First-principles data

Se vacancy with added N near the interface of amorphous HfO2 on monolayer WSe2, 1.6 Å from interface 1 in monolayer WSe2
functional: TASK
remark: one site in one model; one charge is only metastable; the same calculation in HSE06 missed its lab check
ε(+1/0) − E_VBM (monolayer WSe2): -0.10 eV

homogeneous gas-phase protolytic reaction between TaF5 and CH3OH producing Ta(CH3O)F4 and HF
functional: PBE0-D3(BJ)//ωB97X-D3(BJ)
remark: the same calculation in ωB97M-V missed its lab check on activation energies; the saddle lies below the separated products
activation enthalpy ΔH‡ at 298 K for the singlet pathway from isolated reactants: -9.9 kJ mol⁻¹